tantalum nitride Ta₂N in P-3m1, free-standing [2-1-10] nanowire (d = 0.81 nm), 12 atoms per unit cell, composition Ta₈N₄; PBEsol on rescaled r²SCAN geometries; N(E_F) 0.781 states/(eV atom)
W in Im-3m, zinc atoms randomly occupying tungsten lattice sites, c = 6.0/100 per lattice site; r²SCAN on PBEsol geometries; N(E_F) 0.42 states/(eV atom)